First-principles data

Formula	Symmetry	Method	Result
WMnFeAl	#216	r2SCAN meta-GGA	bulk modulus B$_{0}$ 266 GPa
Pb3Bi4Te6	R-3m	r2SCAN+rVV10	bulk modulus B$_{0}$ 39 GPa
SrAl$_{2}$ThO$_{6}$	#123	DD-RSH-CAM with spin-orbit coupling	computed bandgap difference (lowest direct − fundamental, DD-RSH-CAM) 0.10 eV
Mn$_{12}$Ge$_{11}$O$_{32}$(CO$_{4}$)	#1	HSE06 hybrid DFT	crystal density 4.79 g/cc; formation energy ΔE$_{cp}$ relative to the most competing phases 37 meV atom⁻¹